Computed values

We ran HSE06 on the intermetallic Sc8Ta (0 0 1) surface (I4/mmm) (9.0 Å slab) and found that its work function φ is 3.15 eV.
When Cu substituting for Zn (site 2 of 3) in Mg2Zn5O7 (Immm) (20% Cu) is calculated with HSE06, the computed largest Eg near the Fermi energy is 0.960 eV and the computed ε(lowest unoccupied) − ε(highest occupied) is 0.000 eV.
We ran r²SCAN+SOC on the (100) surface of Rh3BSn (I4/mcm) (5.7 Å film) and found that its work function φ is 4.30 eV.
When Sn substituting for Ge in SrGeP2O8 (C2/m) (1 in 4) is calculated with r2SCAN, the energy of substitution is -0.15 eV.
We ran r2SCAN on a Br(Cl) center in ClCs2I5Nb (I4mm) (sublattice concentration 1/4) and found that its energy of substitution is 0.37 eV.
We ran HSE06 on a Re(In) center in Bi2Te3-type In2Te3 (R-3m) (sublattice concentration 1/14) (remark: doubtful: it includes the strain energy of another functional's geometry) and found that its energy of substitution is 1.38 eV.
We ran HSE06 on an In(Mn) center in MgMnHfSe4 (magnesium manganese hafnium selenide) (Imma) (sublattice concentration 1/4) (remark: doubtful: it includes the strain energy of another functional's geometry) and found that its energy of substitution is 1.41 eV.
When the (110) surface of TaW5Mo4 (P4/mmm) (6.7 Å film) is calculated with r2SCAN, the surface energy per unit area is 3.38 J m-2.
We ran HSE06 on a V(P)^× center (site 1 of 2) in BrClP2Sr4 (P2/m) (32-atom simulation cell, with respect to the elemental phases) (remark: doubtful: it includes the strain energy of another functional's geometry) and found that its E_f is 4.13 eV.
We ran HSE03+SOC on the Heusler MgPd2Sb (1 1 0) surface (4.6 Å slab) (remark: doubtful: it includes the strain energy of another functional's geometry) and found that its surface energy per unit area is 0.75 J m-2.
We ran revTPSS on the (10-10) surface plane of MgO (magnesium oxide) (P63mc) (11.3 Å slab) and found that its E_vac − E_VBM is 5.00 eV. Experimentally, MgO (Fm-3m) has an ionisation energy of 6.7 eV (MIES).
When a V(Pd)^× center (site 3 of 5) in intermetallic Pd7Ag5 (Pmm2) (36-atom simulation cell) is calculated with r2SCAN, the average outward displacement of the defect's nearest neighbors is -0.026 Å and the greatest distance moved by any host atom is 0.039 Å.
When the intermetallic TiTaIr2 (1 1 0) surface (P4/mmm) (4.1 Å slab) is calculated with r2SCAN, the work function φ is 4.40 eV.
We ran PBEsol+DMFT on K2VBr6 (C2/m) and found that its largest persistent d-electron local moment in the paramagnet is 1.120 μ_B and its max. instantaneous d moment is 1.744 μ_B.
When the intermetallic Ta11Nb (0 1 0) surface (Cmmm) (13.9 Å slab) is calculated with rev-vdW-DF2, the work function φ is 5.08 eV.
When a V(K)^× center (site 2 of 2) in K3Ta2FeO9 (potassium tantalum iron oxide) (P-3m1) (30-atom simulation cell) is calculated with r2SCAN, the cell spin magnetic moment is 7 μ_B and the largest atomic spin magnetic moment is 2.328 μ_B.